First-principles data

We ran HSE06 on r²SCAN geometries on an O atom (bonded to 4 In; to 3 In without the defect; 2.53 Å from the defect) at an O vacancy with one H 4.1 Å away (charge +1; as H on metal; the missing O was bonded to 4 In; the metals nearest to the vacant site are In at 2.2 Å, In at 2.3 Å, In at 2.5 Å, In at 2.7 Å and Zn at 2.9 Å) in amorphous In-Zn-O with In:Zn = 5:1 (remark: such values missed their lab check; a learned potential made the glass) and found that its nuclear quadrupole coupling constant C_Q of ¹⁷O is 3.23 MHz.
We ran HSE06 hybrid DFT on Sc_Hf-F_O in hafnium zirconate [Pc] (ordered alloy, ground-state structure in each charge state) (remark: not checked against measurements) and found that its algebraically smallest eigenvalue of Pij, the elastic dipole tensor, in the 0 charge state (positive if the crystal expands) is -1.8 eV, its intermediate principal elastic dipole component, charge 0 (sign convention: positive = expansive) is 1.0 eV and its highest principal component of the elastic dipole tensor, P_max (charge state 0, positive for expansion of the host) is 2.5 eV.
We ran RPBE on rescaled PBEsol geometries on the (401) cobalt metal surface [Fm-3m] (miscut from (100), without reconstruction) (remark: not checked against measurements) and found that its γ_surf is 2.35 J m-2. In the lab, Co (Fm-3m) shows a mean surface energy of 1.95 J/m² (solid at melting point).
We ran ωB97M-V//ωB97X-D3(BJ) on the gas-phase ion-pair formation e⁻ + GaMe3(thf) → GaMe2(thf)⁺ + CH3⁻ + e⁻ (thf: tetrahydrofuran) (remark: not checked against measurements) and found that its 0 K thermochemical threshold energy is 7.93 eV.
We ran PW6B95-D3(BJ)//ωB97X-D3(BJ) on the gas-phase protolysis MoH2(EtCp)2 + CH3OH → MoH2(CH3O)(EtCp) + EtCpH (EtCpH: 1-ethylcyclopentadiene) (remark: the same calculation in ωB97M-V missed its lab check on activation energies; part of the path wasn't followed, so the barrier may be higher) and found that its ΔH‡ (298 K, singlet path, vs. separated reactants) is 162.7 kJ/mol.
We ran LAK on r²SCAN geometries on an O atom (bonded to 4 Zn; 3.03 Å from the defect) at an O vacancy holding one H (charge -1; as H on metal; the missing O was bonded to 4 Zn; nearest metals Zn at 1.9 Å, Zn at 2.0 Å, Zn at 2.1 Å, Zn at 2.2 Å and Zn at 3.4 Å) in amorphous Ga-Zn oxide (Ga:Zn = 1:5) (remark: such values missed their lab check; a learned potential made the glass; it may ionize in a larger cell; metals trap two of the electrons, and in HSE06 such forms are almost never as stable as charge +1) and found that its nuclear quadrupole coupling constant C_Q of ¹⁷O is 1.15 MHz.
When Si–C bond cleavage in the SiC or SiCO cluster model SiF3-C(SiH3)3 by HF2⁻ in aqueous solution (with 3 extra explicit water molecules and 1 M etchant, via an associative route) is calculated with LC-ωPBE-D3(BJ)/SMD//B3LYP-D4 (remark: this method missed its lab check; rough, as its top isn't a saddle), the ΔG‡ at 25 °C (maximum rise in G from the reactants or any prior minimum) is 100.8 kJ/mol and the log10 k (Eyring, per bond, k in s⁻¹, 25 °C, 1 M etchant) is -4.9.
When α-In2Se3-type Ga2S2Se QL, atomic order S-Ga-Se-Ga-S (bottom first) (in a form that is polar, but stacked as AbBaC, on the polar form's lattice) is calculated with DFT (PBEsol) (remark: not checked against measurements), the relative energy with respect to the polar structure is 2.63 meV per 5-atom cell.
When an Al atom (in C2H6AlO; bonded to O and C, and to 2 O of the surface) of the adsorbed product of the step O-AlEt2* + H2O → O-AlEt(OH)* + C2H6 (earlier: AlEt3 monomer binds at O-H and loses Et as C2H6) on hydroxylated hexagonal La2O3(0001) surface at a coverage of 10.0 OH nm⁻² (surface coverage 0.83 nm⁻²) is calculated with r²SCAN ΔSCF on r²SCAN+rVV10 geometries (remark: not checked against measurements; one of several forms of this termination; the surface is metastable, as it has a lower form; the product may have lower forms), the initial-state part of the Al 2p3/2 shift (relative to Al bonded to 3 C in gaseous AlEt3) is -1.05 eV.
We ran r2SCAN meta-GGA on La_Al-C_Al in α-aluminum(III) oxide [R-3c] (charge +1, C1 symmetry, local vibrational mode: the highest of 3) and found that its mode kinetic energy fraction on the defect C is 0.74, its fraction of the mode's kinetic energy on one O atom 1.28 Å from the defect C atom is 0.17, its fraction of the mode's kinetic energy on one O atom 1.30 Å from the defect C atom is 0.05 and its tilt of the defect C atom's oscillation direction away from the c-axis is 89 degrees.
When a K_i center in silicon carbodiimide nitride [Aea2] (each chemical potential set to the energy per atom of the pure element) is calculated with HSE06 hybrid DFT (remark: a lower state may be missing; not checked against measurements), the defect formation energy at mid-gap is -0.60 eV, the defect charge state q (EF at midgap) is 1 e and the formation energy E_f of the defect with charge +1 for a Fermi level at the top of the valence band is -3.49 eV.
We ran binary-encounter-Bethe (BEB) theory on G0W0 levels//ωB97X-D3(BJ) on gaseous MoO2ClI (name: chloroiododioxomolybdenum) (remark: not checked against measurements) and found that its total ionisation cross section σ_ion for 100 eV electrons is 14.8 Å², its total ionisation cross section σ_ion for 200 eV electrons is 11.8 Å², its total ionisation cross section σ_ion for 500 eV electrons is 7.00 Å² and its total ionisation cross section σ_ion for 1000 eV electrons is 4.26 Å².
We ran r2SCAN meta-GGA on cobalt monosilicide [P213] (B20 structure, (001)[010] slip system sheared, remaining stresses relaxed) and found that its volume strain εV under 1.4% applied shear strain is 0.0 %, its volume strain εV under 3.5% applied shear strain is 0.1 %, its volume strain εV under 7% applied shear strain is 0.2 %, its volume strain εV under 10.5% applied shear strain is 0.5 %, its volume strain εV under 14% applied shear strain is 0.9 % and its volume strain εV under 15.8% applied shear strain is 1.1 %.
When IrCl(CO)3* → IrCl(CO)2* + CO* on Cl-precovered (5.9 nm⁻²) Al/Ir-terminated IrAl(110) (1.02 nm² surface supercell) is calculated with r²SCAN+rVV10//rev-vdW-DF2 (remark: the same calculation in rev-vdW-DF2 missed its lab check on clean surfaces' barriers; the layer rearranges into a higher form than its reference, and a lower one may exist; an adsorbed state may be short-lived; the surface itself rearranges; further bonds break past the saddle), the activation energy (Ea) relative to the adsorbed reactant state is 0.44 eV.
We ran harmonic transition-state theory on r²SCAN+rVV10//rev-vdW-DF2 on the reaction Si2H6* → SiH3SiH2* + H* on Si-terminated Mo3Si(110) precovered with 3.7 N(CH3)2 per nm² (1.35 nm² surface supercell) (remark: the same calculation in rev-vdW-DF2 missed its lab check on clean surfaces' barriers; the layer rearranges into a higher form than its reference, and a lower one may exist; an adsorbate has partly split; the saddle has no imaginary mode on a rigid slab; the search may have missed a lower arrangement of the layer) and found that its log10(k_rev/s⁻¹) at 300 °C, per site at unit coverages is 8.8.
When B on C's site next to Mg on Si's site in 4H-SiC [P63mc] (4H polytype, charge -1, on the C site with 4 Si at 1.89 Å and the Si site with 4 C at 1.89 to 1.90 Å) is calculated with r2SCAN meta-GGA (remark: such values missed their lab check; the frozen core may make Si's shifts 10 to 20% too large), the initial-state Si 2p BE shift vs. pristine bulk (one atom, 2.3 Å from defect center) is -0.71 eV, the average change in silicon 2p binding energy from its perfect-crystal value for 2 atoms 2.4 Å from the defect center (initial-state approximation) is -0.72 eV, the average change in silicon 2p binding energy from its perfect-crystal value for 2 atoms 3.3 Å from the defect center (initial-state approximation) is -0.59 eV, the average change in silicon 2p binding energy from its perfect-crystal value for 2 atoms 3.8 Å from the defect center (initial-state approximation) is -0.55 eV and the average change in silicon 2p binding energy from its perfect-crystal value for 2 atoms 4.0 Å from the defect center (initial-state approximation) is -0.51 eV.
We ran optB88-vdW on rev-vdW-DF2 geometries on an ordered monolayer of the carboxylic acid C12H22O2 (R-COOH → RCOO* + ½ H2, R = undec-10-enyl) on unmodified gold (111) (5.49 × 10¹⁴ molecules/cm², 2 per cell) (remark: not checked against measurements; without the herringbone reconstruction) and found that its reaction energy per molecule relative to the uncoated surface and gas-phase molecules (negative = favorable) is -1.08 eV.
When one HCl molecule on freestanding 1H-MoS2 monolayer with a Mo-centred vacancy complex that removes all six bonded S (dissociatively chemisorbed) is calculated with RPBE-D3(0) on r²SCAN+rVV10 geometries (remark: one such state, which may not be the lowest), the net magnetic moment is 2 μ_B, the size of the largest atomic magnetic moment antiparallel to the main moment, integrated over its PAW sphere is 0.12 μ_B and the largest absolute atomic moment inside the PAW augmentation sphere is 0.48 μ_B.
When a Si atom (bonded to 2 O at 1.61 to 1.64 Å, 1 N at 1.70 Å and 1 Si at 2.42 Å; 1.3 Å from the defect's centre; 0.1 Å into the amorphous Si3N4 from the interface) at an O vacancy (charge -1; spin moment 1 μB; 0.3 Å into the amorphous Si3N4 from the interface) in a stack of SiO2 film on Si3N4 is calculated with PBEsol ΔSCF on HSE06 geometries (remark: atoms' shifts narrowly missed their lab check; one small model of the interface; the mean of any spin-split line; the carrier is trapped on other atoms nearby; the frozen core made Si's shifts 12% too large in test molecules), the Si 2p CLS vs. mean BE inside defect-free a-Si3N4 is -0.55 eV.
We ran r2SCAN meta-GGA on a Co_B center in cubic boron nitride (neutral charge state, spin magnetic moment 2 μB) (remark: rough, as its electronic state depends on the k-points) and found that its distance of the cobalt atom from its nominal lattice position is 0.00 Å.
We ran r²SCAN + T-matrix on a F_Si center in elemental silicon (defect charge +1, F relaxes away from the ideal site) (remark: not checked against measurements; rough, as an atom is too loosely held to be harmonic) and found that its lowest resonance frequency in phonon scattering from the phase shifts, including broad resonances is 1.5 THz.
We ran HISS on V_O defect in the interface region of HfSiO4 on Si(001) (2.7 Å into the amorphous HfSiO4 from interface 1, the upper (001) face of Si against HfSiO4, total charge 0, reaction: the O vacancy + H2 → 2 H on its cations) (remark: one path at one site in one model; an end point may not be fully relaxed; the path dips below its end; the end differs between HSE06 and r2SCAN; not checked against measurements) and found that its reaction energy (negative = exothermic) is -0.93 eV.
When a Ta atom (bonded to 5 N, and to N of the surface) of intact adsorbed Ta(NMe2)5 on adsorbate-free cubic-phase TaN(100) with structural distortion (surface coverage 0.65 nm⁻²) is calculated with r²SCAN ΔSCF on r²SCAN+rVV10 geometries (remark: its lab check passed, but had no case like this; the thin slab distorts; the surface is metastable, as it has a lower form; partly dissociated, with a bond stretched by over 18%; the slab is probably too thin, so it may be 0.4 eV off; its calibration, in a metal, may not carry over; less sure for a transition metal in a compound), the Ta 4f7/2 binding energy (referenced to the Fermi level, calibrated to one measured line) is 24.56 eV.
We ran r²SCAN+rVV10 on perovskite CaTiO3 with 2 Sr for Ca and 2 Hf for Ti in 8 formula units (one quasi-random cell, stress-free, space group Cc) (remark: not checked against measurements) and found that its average Sr bond length is 2.664 Å, its minimum Sr bond distance d_min is 2.545 Å, its ECN of Sr is 9.7, its maximum Sr displacement from the ideal position is 0.20 Å, its average Ca bond length is 2.477 Å and its minimum Ca bond distance d_min is 2.310 Å.